DFT results

| Formula | Case | Functional | Remark | Base-10 logarithm of the defect diffusivity in cm²/s at 100 °C, Fermi energy at the conduction band edge, with trapping at charge -1 | Base-10 logarithm of the defect diffusivity in cm²/s at 200 °C, Fermi energy at the conduction band edge, with trapping at charge -1 | Base-10 logarithm of the defect diffusivity in cm²/s at 300 °C, Fermi energy at the conduction band edge, with trapping at charge -1 | Base-10 logarithm of the defect diffusivity in cm²/s at 400 °C, Fermi energy at the conduction band edge, with trapping at charge -1 |
|---|---|---|---|---|---|---|---|
| H_i in a-Sn-Zn-O (Sn:Zn = 1:2) | mean value over samples | DD-PBE0 + transition-state theory with r2SCAN prefactors | a learned potential made the glass; the activation energy is too high, to judge by measurements on In-Ga-Zn oxides | -18.8 | -15.1 | -12.7 | -11.0 |
| H_i in a-In-Zn-O (In:Zn = 1:2) | mean value over samples | DD-PBE0 + transition-state theory with r2SCAN prefactors | a learned potential made the glass; the activation energy is too high, to judge by measurements | -17.1 | -13.7 | -11.5 | -10.0 |